Calculated properties

Q: What does r2SCAN give for Y3InS6 (space group No. 58)?
A: The VB1–VB2 splitting is 0.00 eV.

Q: What does r2SCAN give for NaC2O3N2H3 (space group No. 11)?
A: The VB1–VB2 splitting is 0.42 eV.

Q: What does r2SCAN+rVV10 give for C9H16O (space group No. 144)?
A: The VB1–VB2 splitting is 0.00 eV.

Q: What does r2SCAN give for Zn4Si2O7(OH)2 (space group No. 8)?
A: The VB1–VB2 splitting is 0.00 eV.